First-principles data

Zr2TiTe6 (C2/m); PET-MAD-S 1.6 (machine-learned potential) (remark: doubtful: it includes the strain energy of another functional's geometry); formation energy: -0.98 eV atom⁻¹
Ga$_6$AlN$_7$ (R3m); mBEEF; calculated largest eigenvalue gap in the neighborhood of the Fermi level: 2.315 eV; calculated energy gap between occupied and unoccupied states: 2.315 eV
BaMgAu$_2$Zn$_2$ (P-3m1), (10-10) face, 11.7 Å film; HSE06 (remark: doubtful); mean density of states in a window of roughly ±0.2 eV centred on E$_F$: 0.374 states/eV per atom
NaMoO$_2$ (P-1), Ta on the Mo site (site 2 of 2), 1 in 8; r2SCAN; mean density of states in a window of roughly ±0.4 eV centred on E$_F$: 0.138 states/eV per atom